First-principles data

## Al4 Co3 Os1 (space group Im-3m)
DFT-PBEsol results
bulk modulus K: 208 GPa

## Au (gold)
DFT-PBEsol results
bulk modulus K: 175 GPa
lab value: bulk modulus 166 GPa (fcc)

## AgCuAl (space group F-43m)
PET-OMAD-S (machine-learned potential) results
bulk modulus K: 94 GPa

## Be2C (space group Fm-3m), +1.6% uniaxial strain along [111]
DFT-PBEsol results
bulk modulus K: 198 GPa

## Cu1 Ni1 Ru2 (space group P3m1)
DFT-PBEsol results
bulk modulus K: 249 GPa

## ordered Li2Se0.25S0.75 (space group Pm-3m)
PET-OMAD-S (machine-learned potential) results
bulk modulus K: 39 GPa

## rock-salt hafnium mononitride
DFT-PBE results
bulk modulus K: 272 GPa
lab value: bulk modulus 306 GPa (rock salt, from single-crystal elastic constants)

## Ga1 Re3 (space group Pm-3n)
PET-OMAD-S (machine-learned potential) results
bulk modulus K: 293 GPa